Calculated properties

crystal & space group & system & experimental value & functional & calculated minimum direct band gap [eV] \\
\hline
monoclinic In$_{2}$Te$_{3}$ & P2$_{1}$/m & keeping the Sc$_{2}$Te$_{3}$ lattice & unstrained In2Te3 (F-43m): smallest direct gap 1.14 eV (298 K) & HSE06 hybrid DFT & 0.717 \\